Simulation summary

- 4H-SiC, Fe_{Si}, Si_h site, net magnetic moment 4 μB when the charge is 0 and 5 μB when it is -1: HSE06 + one-dimensional multiphonon theory (remark: from an extrapolated curve; other routes probably dominate; such values missed their lab check badly, and real capture can be far faster) direct nonradiative multiphonon hole capture cross section at T = 300 K, initial charge state -1 2e-15 cm², direct nonradiative multiphonon hole capture cross section at T = 150 K, initial charge state -1 3.2e-15 cm², direct nonradiative multiphonon hole capture cross section at T = 450 K, initial charge state -1 2e-15 cm², hole capture coefficient C_p at 300 K by direct multiphonon capture, initial charge state -1 1.8e-08 cm³/s, E_a of the hole-capture cross-section σ_p(T) around 300 K (initial charge state q = -1) -0.01 eV
- GaN, Mn_{Ga}-V_{N} associate, net spin moment: 5 μB for charge 0, 4 μB for charge -1: HISS + one-dimensional multiphonon theory with HSE06 coupling (remark: other routes probably dominate; such values missed their lab check badly, and real capture can be far faster) direct multiphonon electron capture cross-section at 300 K, charge state 0 2.5e-17 cm²
- anatase (TiO2), Co_{Ti}, spin state with total moment 3 μB for defect charge +2 and 2 μB for defect charge +1, metastable form of the defect at charge +1: DD-r2SCAN + one-dimensional multiphonon theory with HSE06 coupling (remark: the same atoms are lower as another defect; the spin is unsure; the carrier changes its orbital on the way; the host also self-traps holes; from an extrapolated curve; such values missed their lab check badly, and real capture can be far faster) direct nonradiative multiphonon hole capture cross section at T = 300 K, initial charge state +1 6.7e-16 cm²
- diamond cubic Si (space group Fd-3m), interstitial Si, net spin 0 μB at charge +2 and 1 μB at charge +1: HSE06 + one-dimensional multiphonon theory (remark: one charge is never the lowest (negative U); such values missed their lab check badly, and real capture can be far faster) direct nonradiative multiphonon hole capture cross section at T = 300 K, initial charge state +1 4e-18 cm², direct nonradiative multiphonon hole capture cross section at T = 150 K, initial charge state +1 3.6e-19 cm², direct nonradiative multiphonon hole capture cross section at T = 450 K, initial charge state +1 1.2e-17 cm², hole capture coefficient C_p at 300 K by direct multiphonon capture, initial charge state +1 6.2e-11 cm³/s, E_a of the hole-capture cross-section σ_p(T) around 300 K (initial charge state q = +1) 0.08 eV
- beta-Si3N4 (space group P63/m), Mg on Si's site next to Si on N's site, on the N site with 3 Si neighbours at a mean 1.74 Å, net spin 1 μB at charge -2 and 0 μB at charge -3: HISS + one-dimensional multiphonon theory with HSE06 coupling (remark: the pair isn't bound at some charges; the repulsion is overstated; depends on where the coupling is taken; such values missed their lab check badly, and real capture can be far faster) direct multiphonon electron capture cross-section at 300 K, charge state -2 1e-19 cm²
- α-Al2O3 (space group R-3c), F on O's site next to a vacancy of O, net spin 0 μB at charge -1 and 1 μB at charge -2: HISS + one-dimensional multiphonon theory with HSE06 coupling (remark: the same atoms are lower as another defect; such values missed their lab check badly, and real capture can be far faster) direct multiphonon electron capture cross-section at 300 K, charge state -1 3.1e-18 cm²
- AlN, Ag_{Al}, net spin moment: 3 μB for charge +1, 2 μB for charge 0: DD-r2SCAN + one-dimensional multiphonon theory with HSE06 coupling (remark: such values missed their lab check badly, and real capture can be far faster) direct nonradiative multiphonon hole capture cross section at T = 300 K, initial charge state 0 9.2e-20 cm²
- baddeleyite-type HfO2, Ti_{Hf}-Li_{i} associate, net spin moment: 1 μB for charge +2, 0 μB for charge +1: HISS + one-dimensional multiphonon theory with HSE06 coupling (remark: the same atoms are lower as another defect; the host also self-traps holes; such values missed their lab check badly, and real capture can be far faster) direct nonradiative multiphonon hole capture cross section at T = 300 K, initial charge state +1 9e-20 cm²